According to DFT (r2SCAN), BaSr3O8 [Fmmm, no. 69] (under uniaxial strain of -3% in the [001] direction, other dimensions fixed) has a calculated electronic band gap of 2.61 eV.
At the DFT-LDA level, AgLaO2 [R-3m, no. 166] shows a calculated electronic band gap of 2.87 eV.
At the hybrid DFT (HSE06) level, ZnMoN2 [P-3m1, no. 164] shows a calculated electronic band gap of 0.00 eV.
At the hybrid DFT (HSE06) level, TiVIr6 [P-6m2, no. 187] (at a pressure of 20 GPa) shows a calculated electronic band gap of 0.00 eV.
According to optB88-vdW, Ti3VB4 [Cm, no. 8] (under uniaxial strain of +0.75% in the [100] direction) has a calculated electronic band gap of 0.00 eV.
At the r2SCAN+rVV10 level, VRh2 [I4/mmm, no. 139] (same cell size and shape as CrRh2) shows a calculated electronic band gap of 0.00 eV.
According to hybrid DFT (HSE06), Mg6RuS6O2 [I4/mmm] has a calculated electronic band gap of 2.17 eV.
At the B1WC level, CuAgCdSiSe2Te2 [Ama2] shows a calculated electronic band gap of 1.02 eV.